Computed values

Within optB88-vdW, Ru2LaSi2N [I4/mmm, No. 139] (+3% uniaxial deformation along [110]) is found to have a density of electronic states g(E) within roughly 0.2 eV on either side of the Fermi level of 0.230 states/eV per atom, an E(ε) − E(0) of 7.559 meV/atom and a σ_uniaxial (tensile > 0) of 5.084 GPa.

Sn2Ge3C [Imm2, No. 44] was studied in r²SCAN, where its density of electronic states g(E) within roughly 0.2 eV on either side of the Fermi level equals 0.100 states/eV per atom, its VRH shear modulus G equals 44.99 GPa, its Young's modulus E in the Hill approximation equals 111.4 GPa, its Poisson's ratio (Voigt–Reuss–Hill average) equals 0.238, its polycrystalline P-wave velocity equals 4.735 km/s and its polycrystalline transverse sound velocity equals 2.776 km/s.

Within HSE06, AgNiY [Cmcm, No. 63] is found to have a density of electronic states g(E) within roughly 0.2 eV on either side of the Fermi level of 0.460 states/eV per atom.

CaGa3 [Pm-3m] was studied in PBEsol+D3(BJ), where its density of electronic states g(E) within roughly 0.2 eV on either side of the Fermi level equals 0.339 states/eV per atom and its average Fermi velocity equals 9.988 10⁵ m/s.